First-principles data

| Compound | Space group | Theory | Result |
|---|---|---|---|
| Na2VOF4 | C2/c | r2SCAN+U | electron occupation of the 3d subshell per vanadium atom 2.9; DOS-weighted average of E − E_VBM over occupied V 3d states -3.39 eV; electron occupation of the 2p subshell per oxygen atom 4.6; DOS-weighted average of E − E_VBM over occupied O 2p states -3.20 eV; electron occupation of the 2p subshell per fluorine atom 5.7; DOS-weighted average of E − E_VBM over occupied F 2p states -4.48 eV |
| monoclinic C13H14N3O4P | C2 | r2SCAN+rVV10 shifted to the HSE06 gap | RI (long-wavelength limit) 1.84; electronic dielectric constant 3.37; n at 589 nm 1.92; static electronic birefringence 0.503; Δn at 589 nm 0.627; Abbe no. 11 |
| CrCo2Rh | I-4m2 | r2SCAN | interband contribution to ε2 at 3 eV 24; interband contribution to ε2 at 5 eV 6.7 |
| C14H18O10S2 | P-1 | r2SCAN+rVV10 | conduction-band effective mass 12.00 mₑ |
| rhombohedral Tl3B12H12Cl | R-3m | r2SCAN shifted to the HSE06 gap | real part of the refractive index at 589 nm with the electric field perpendicular to c 2.07; refractive index along the c axis at 589 nm 2.06 |
| orthorhombic PtPdTi | Pnma | r2SCAN | ε1 at 633 nm 9.6; absorptive part ε2 of the complex permittivity for 633 nm light 26 |
| rhombohedral HfDy3Tl3S8 | R-3m | r2SCAN+rVV10 | DOS-weighted average of E − E_VBM over occupied S 3p states -2.61 eV |
| tetragonal IrLaGe | I41md | r2SCAN | R(450 nm) 48 %; R(550 nm) 52 %; R(633 nm) 53 %; R(650 nm) 51 % |
| triclinic C17H11Cl2N3Zn | P-1 | r2SCAN+rVV10 | m* of holes at 6° from the a-axis 3.9 mₑ; hole effective mass at 24° from the normal to the ac plane 24 mₑ; effective mass of holes at an angle of 9° to [1−1−1] 45 mₑ |
| orthorhombic AlInAg2Sr | Imm2 | r2SCAN | ρ × λ (worst axis) 17.8 ×10⁻¹⁶ Ω m² |
| orthorhombic RhNiSr2Ge2 | Ibam | r2SCAN+rVV10 | 400–700 nm absorption cross section per volume of a sphere in water in the small-particle limit 26 μm²/μm³; 700–1350 nm absorption cross section per volume of a sphere in water in the small-particle limit 7.3 μm²/μm³ |
| tetragonal AgNiSrGe | P4/nmm | r2SCAN | bare intraband plasma frequency ħω_p 4.58 eV; lowest bare plasma energy over all polarisations 3.20 eV; energy of the lowest-lying plasmon 11.27 eV; quasi-static Q_LSPR (−ε1/ε2) at 633 nm 0.61; solar absorptance αs (opaque) 39 %; visible transmittance T_vis at a film thickness of 10 nm 46 % |
| orthorhombic PtRhWV | Pmmm | r2SCAN | V 3d PDOS at EF (states/eV/V atom) 0.80; W 5d PDOS at EF (states/eV/W atom) 0.56; Rh 4d PDOS at EF (states/eV/Rh atom) 0.28; Pt 5d PDOS at EF (states/eV/Pt atom) 0.18 |
| tetragonal Sn4Ga3PdSr2 | P-4m2 | r2SCAN | volume 25.4 Å³ per atom |
| monoclinic Al2CdSiO6 | C2/c | r2SCAN | E above hull 70 meV per atom; energy of cohesion 5.78 eV/atom; density ρ 4.16 g/cm3 |
| tetragonal GaBe2CuSe4 | I-42m | r2SCAN | principal EFG component Vzz at the Cu site -0.47 ×10²¹ V/m²; η of the EFG at Cu 0.00; unsigned quadrupole coupling constant (QCC) of Cu 2.49 MHz; position of the highest-frequency peak in the copper NQR spectrum 1.24 MHz; principal EFG component Vzz at the Be site 0.096 ×10²¹ V/m²; η of the EFG at Be 0.00 |